First-principles data

Ta4CoNi intermetallic [Cmme, No. 67] / DFT (PBEsol) / mean density of states in a window of roughly ±0.4 eV centred on EF 0.911 states/eV per atom
Nb2PtSi2 (niobium platinum silicide) [C2/m, No. 12] / HSE06 hybrid DFT (remark: doubtful: the average over energy may be far from the value at the Fermi level itself, and can even change the other way) / mean density of states in a window of roughly ±0.4 eV centred on EF 0.266 states/eV per atom
Zr3Se2Te4 [P-3m1], Cl substituting for Se, 1 in 8 / HSE06+D3(BJ) / mean density of states in a window of roughly ±0.4 eV centred on EF 0.268 states/eV per atom
BaNb7O9 (barium niobium oxide) [P4/mmm, No. 123], Cd-on-Nb substitution (Cd_Nb) (site 1 of 3), 1 in 14 / DFT (PBEsol) (remark: doubtful) / mean density of states in a window of roughly ±0.4 eV centred on EF 0.252 states/eV per atom
MgRhPdGa intermetallic [F-43m, No. 216], neutral Rh vacancy (V_Rh), 32-atom cell / DFT-LDA / mean density of states in a window of roughly ±0.4 eV centred on EF 0.367 states/eV per atom
K2AgCuF6 (potassium silver copper fluoride) [I4/mmm, No. 139], neutral F vacancy (V_F), 30-atom cell / HISS / mean density of states in a window of roughly ±0.4 eV centred on EF 0.217 states/eV per atom
Ba3LaSn2O9 (barium lanthanum tin oxide) [P-3m1, No. 164], neutral Ba vacancy (V_Ba) (site 1 of 2), 30-atom cell / r2SCAN+rVV10 / mean density of states in a window of roughly ±0.4 eV centred on EF 0.773 states/eV per atom
C2 Hf3 N5 Nb4 [Cm, No. 8], neutral N vacancy (V_N) (site 3 of 5), 42-atom cell / r2SCAN meta-GGA / mean density of states in a window of roughly ±0.4 eV centred on EF 0.324 states/eV per atom
Ag4Cu3 intermetallic [R-3m, No. 166] / TM / mean density of states in a window of roughly ±0.4 eV centred on EF 0.285 states/eV per atom
ScZrCu10 intermetallic [Pmmm, No. 47], neutral interstitial B atom (B_i), 24-atom cell / AM05 / mean density of states in a window of roughly ±0.4 eV centred on EF 0.554 states/eV per atom
RuNiSi [P3m1], Pt substituting for Ru (next to 5 Ni, 3 Ru and 6 Si), 25% Pt / WC / mean density of states in a window of roughly ±0.4 eV centred on EF 0.566 states/eV per atom
CsCl-type VRu, In-on-vanadium substitution (In_V), 12.5% In / DFT (PBEsol) / mean density of states in a window of roughly ±0.4 eV centred on EF 1.347 states/eV per atom / spin polarisation near the Fermi level 20.14 % / total magnetization of the cell 2.997 μB / maximum atom-resolved spin moment 0.482 μB
CrWTiHf2N5 [Imm2] / DFT (PBEsol) / mean density of states in a window of roughly ±0.4 eV centred on EF 0.403 states/eV per atom / spin polarisation near the Fermi level -7.19 % / maximum atom-resolved spin moment 2.029 μB
monoclinic BaBiO3 [C2/m], Mn substituting for Bi (site 1 of 2), 1 in 6 / r2SCAN meta-GGA / mean density of states in a window of roughly ±0.4 eV centred on EF 0.115 states/eV per atom / spin polarisation near the Fermi level -10.55 % / total magnetization of the cell 3.363 μB / maximum atom-resolved spin moment 3.030 μB
La2ScZrAs4 (lanthanum scandium zirconium arsenide) [P2/m, No. 10], neutral La-on-Sc antisite defect (La_Sc), 32-atom cell / HSE06 hybrid DFT / mean density of states in a window of roughly ±0.4 eV centred on EF 0.233 states/eV per atom
Hf3Ge2 (hafnium germanide) [P4/mbm, No. 127], Fe-on-Ge substitution (Fe_Ge), 1 in 12 / DFT (PBEsol) / mean density of states in a window of roughly ±0.4 eV centred on EF 0.708 states/eV per atom
MgZr3Ti2 [P4/mmm] / r2SCAN meta-GGA / mean density of states in a window of roughly ±0.4 eV centred on EF 1.038 states/eV per atom
SrCuO2 [Cmcm], W substituting for Cu, 25% W / r2SCAN meta-GGA / mean density of states in a window of roughly ±0.4 eV centred on EF 0.189 states/eV per atom
HfZr2N (hafnium zirconium nitride) [Immm, No. 71] / r2SCAN meta-GGA / mean density of states in a window of roughly ±0.4 eV centred on EF 0.524 states/eV per atom
Cu3Au-type Ni3Sn / MS-B86bl / mean density of states in a window of roughly ±0.4 eV centred on EF 0.759 states/eV per atom
Fe3Ge [Pm-3m], Co substituting for Ge, 1 in 8 / DFT (PBEsol) / mean density of states in a window of roughly ±0.4 eV centred on EF 0.855 states/eV per atom / spin polarisation near the Fermi level -35.00 % / maximum atom-resolved spin moment 2.248 μB
Mo3Ir [Pm-3n], Cd substituting for Mo, 1 in 24 / r2SCAN meta-GGA / mean density of states in a window of roughly ±0.4 eV centred on EF 0.922 states/eV per atom
Mg15Y intermetallic [P-6m2, No. 187], In-on-Mg substitution (In_Mg) (site 5 of 5), 1 in 30 / DFT-LDA / mean density of states in a window of roughly ±0.4 eV centred on EF 0.496 states/eV per atom
Hf5 Se9 Te1 [P3m1, No. 156] / rMS-RPBEl / mean density of states in a window of roughly ±0.4 eV centred on EF 0.175 states/eV per atom